* Ti$_2$MoFe (space group P4/mmm), (110) surface plane, 6.4 Å thick: optPBE-vdW (remark: doubtful: it includes the strain energy of another functional's geometry) surface energy 2.4 J/m2
* Ru$_2$B$_3$ (space group P6$_3$/mmc), Sc substitutional on Ru, on 1 of 16 sublattice sites: MACE-MPA-0 (machine-learned potential) substitution energy 0.2 eV
* LiRhS$_2$ (space group P-3m1): rev-vdW-DF2 volume 16 Å³/atom
* SrRuIrSi2 (space group I-4m2), (100) surface, 6.2 Å film: r2SCAN mean distance to the nearest neighbour 2.529 Å, distance between the film's outermost nuclei 4.685 Å, shortest distance between two atoms 2.322 Å
* USn3 (space group Pm-3m), (111) surface, 5.2 Å film: r2SCAN (remark: not the ground state) work function 4.0 eV
* Ti$_2$Pt$_2$Pd (space group P4/mbm): MACE-MPA-0 (machine-learned potential) elastic constant C44 64.88 GPa, Poisson's ratio (Hill average) 0.369
* Zr3Fe2Au (space group P4/mmm), (101) surface, 11.8 Å film: HSE06 (remark: doubtful) density of states within about 0.2 eV of the Fermi level 0.529 states/eV per atom
* Ba$_2$Sr$_3$Nb$_4$O$_{15}$ (space group P3m1): PBEsol volume 14 Å³/atom
* IrPdSi$_2$ (space group P2$_1$/m), (110) surface plane, 8.8 Å thick: HSE06 density of states within about 0.2 eV of the Fermi level 0.306 states/eV per atom
* Ti$_2$In (space group P6$_3$/mmc), (11-20) surface plane, 7.0 Å thick: PBEsol density of states within about 0.2 eV of the Fermi level 1.669 states/eV per atom
* Pb$_5$SnTe$_6$ (space group C2/m), (010) surface plane, 6.8 Å thick: PET-OMat-S (machine-learned potential) surface energy 0.4 J/m2
* TlFeBr3 (space group Pnma), (010) surface, 3.8 Å film: HSE06 ionization energy 6.2 eV
* HfSn$_3$S$_5$Se$_3$ (space group Pm), 2D sheet, 2 ML: r2SCAN+rVV10+SOC (remark: doubtful) ionization energy 6.3 eV
* GeSiCSn (space group Pmm2), (100) surface plane, 5.4 Å thick: HSE06 density of states within about 0.2 eV of the Fermi level 0.339 states/eV per atom
* Ti$_4$CoPt$_3$Si$_4$ (space group Pm): r2SCAN+SOC density of states within about 0.4 eV of the Fermi level 0.535 states/eV per atom
* AuInTe$_2$, neutral vacant Au site in a sheet, 32 atoms per supercell: PBEsol ionization energy 5.0 eV
* La$_2$Y$_2$Sn$_2$O (space group I4/mmm), neutral Sn-on-Y antisite, 35 atoms per supercell: PBEsol density of states within about 0.4 eV of the Fermi level 0.756 states/eV per atom
* Al$_7$P$_5$As$_2$ (space group R3m): DD-r2SCANH computed widest gap near the Fermi level 2.198 eV, computed gap between filled and empty levels 2.198 eV
* Fe$_{14}$CoNi (space group I4/mmm): PBEsol+DMFT largest lasting moment of a d shell in the paramagnet 1.840 μB, largest instantaneous moment of a d shell 2.372 μB
* BaSr3Sb2O (space group I4mm), (100) surface, 9.9 Å film: r2SCAN ionization energy 2.5 eV
* In$_4$PAsSb$_2$ (space group Amm2): HSE06 formation energy -0.2 eV/atom
* SnGe$_4$Se$_4$Te (space group R3m), (11-20) surface plane, 8.0 Å thick: LAK electron affinity 3.9 eV
* B2 cobalt monoaluminide (space group Pm-3m), Ge substitutional on Al, on 1 of 16 sublattice sites: PET-MAD-S 1.6 (machine-learned potential) substitution energy 1.1 eV
* Y$_6$SiS$_5$ (space group C2/m), Bi substitutional on Y (site 1 of 2), on 1 of 18 sublattice sites: HSE06 density of states within about 0.4 eV of the Fermi level 0.289 states/eV per atom